Crystal & Space group & System & Method & Remark & Result \\
\hline
Mo$_3$TaSe$_8$ & Imm2 & substitutional Bi impurity at the Mo site (BiMo) (site 2 of 2), on 1 of 6 sublattice sites & HSE06+D3(BJ) & - & N(E) within ~0.4 eV of E$_F$ 0.333 states/eV per atom \\
SnInPd$_4$Ca$_2$ & - & (10$\bar{1}$0)-oriented slab, around 8 Å in thickness & r²SCAN & - & N(E) within ~0.2 eV of E$_F$ 0.455 states/eV per atom \\
CuHf$_6$Te$_2$(10$\bar{1}$0) surface & P$\bar{6}$2m & slab thickness = 13.0 Å & GGA-PBEsol & - & E$_{surf}$ 1.46 J/m2 \\
V2W & P63/mmc & (10-10) surface, 8.5 Å film & r²SCAN+SOC & - & N(E) within ~0.2 eV of E$_F$ 0.929 states/eV per atom \\
In$_4$Ag & I4/mmm & - & MACE-MPA-0 (machine-learned potential) & - & C$_{44}$ 3.50 GPa; isotropic Poisson ratio (VRH) 0.433; polycrystalline longitudinal sound velocity 2.459 km/s; transverse sound velocity v$_t$ of the polycrystalline aggregate 0.844 km/s; Debye temperature derived from elastic moduli 97.92 K \\
Au3Cu5Sn8 & P-3m1 & neutral Au-on-Sn antisite (site 4 of 4), 48-atom cell, from the pure elements & HSE & doubtful: it includes the strain energy of another functional's geometry & formation energy E$_f$ 0.24 eV \\
Sc$_4$Sb$_3$Te & Cmmm & - & r²SCAN+SOC & - & N(E) within ~0.4 eV of E$_F$ 0.346 states/eV per atom \\
Bi$_2$Sb$_4$Se$_9$ & P$\bar{1}$ & - & TM & doubtful: it includes the strain energy of another functional's geometry & formation enthalpy -0.32 eV atom⁻¹ \\